{"compound": "4H-SiC (P63mc) with N on 2.08% of the Si sites (1.0×10²¹ cm⁻³)", "system": "periodic array of neutral dopants, site beside 4 C (hexagonal), at the undoped r2SCAN lattice, site symmetry 3m, no spin-orbit coupling", "method": "TASK on r2SCAN geometries", "remark": "not checked against measurements; another form is close in energy, and other methods may prefer it", "theoretical mean energy of the second-lowest minority-spin impurity band in the gap (above the valence band edge) [eV]": 2.32, "theoretical bottom of the second-lowest minority-spin impurity band in the gap (above the valence band edge) [eV]": 2.28, "theoretical top of the second-lowest minority-spin impurity band in the gap (above the valence band edge) [eV]": 2.35, "filling of the second-lowest minority-spin impurity band in the gap [%]": 0.0, "share on N of the second-lowest minority-spin impurity band in the gap [%]": 29, "neighbor-atom character around N of the second-lowest in-gap impurity band in the minority-spin channel [%]": 33}
{"compound": "4H polytype of SiC (P6₃mc) with nitrogen substituted for 6.25% of its silicon atoms (3.0×10²¹ dopants per cm³)", "system": "periodic array of neutral dopants, site beside 4 C (quasi-cubic), at the undoped r2SCAN lattice, site symmetry m, no spin-orbit coupling", "method": "TASK on r2SCAN geometries", "remark": "not checked against measurements; another form is close in energy, and other methods may prefer it; the valence band edge is ill-defined", "theoretical mean energy of the second-lowest minority-spin impurity band in the gap (above the valence band edge) [eV]": 1.85, "theoretical bottom of the second-lowest minority-spin impurity band in the gap (above the valence band edge) [eV]": 1.46, "theoretical top of the second-lowest minority-spin impurity band in the gap (above the valence band edge) [eV]": 2.26, "filling of the second-lowest minority-spin impurity band in the gap [%]": 0.0, "share on N of the second-lowest minority-spin impurity band in the gap [%]": 41, "neighbor-atom character around N of the second-lowest in-gap impurity band in the minority-spin channel [%]": 29}